DFT results

Crystal  Symmetry  System  Theory  Remark  Highest Γ-point phonon frequency [cm-1]
GaIn₃Ca₂Te₈  Pm  +1.2% biaxial strain in the (010) plane  DFT (r2SCAN)  without LO-TO splitting  212
SnCu₄SiS₆  Cm  -3.6% biaxial strain in the (001) plane  DFT-PBEsol  without LO-TO splitting  542
WLiRbO₄  I4̄  -2.4% uniaxial strain along [001]  hybrid DFT (HSE06)  without LO-TO splitting  986
Zn₄Hg₂S₅Se  R3m  +2% biaxial strain in the (0001) plane, other dimensions held  hybrid DFT (HSE06)  without LO-TO splitting  322
BaMgPd2Zn2  P-3m1  +0.5% biaxial strain in the (11-20) plane  DFT (r2SCAN)  without LO-TO splitting  239
K2AlTlI6  R3  -  PET-OMat-S (machine-learned potential)  without LO-TO splitting  207
HfZr2S2Se4  P3m1  +0.75% biaxial strain in the (0001) plane  rVV10  without LO-TO splitting  298
VCu  P4/nmm  at 16 GPa  hybrid DFT (HSE06)  without LO-TO splitting  322